1. pristine Ir(111), surface Ir atom (bonded to 9 Ir, and to P of the adsorbate; 0.1 Å above the adsorbate-free surface's top heavy atom; one of 3 alike) beside reacted PCl3 (split into ClP (on Ir) and 2 × Cl (on Ir)), surface concentration Γ = 0.98 nm⁻²: r2SCAN on r2SCAN+rVV10 geometries (remark: other products may be lower) net Bader charge of the iridium atom in the ground state -0.12 e, final-state partial charge on Ir from Bader analysis, including the charge of the core hole -0.27 e, highest minus lowest initial-state Ir 4f7/2 core-level shift (CLS) among like atoms 0.13 eV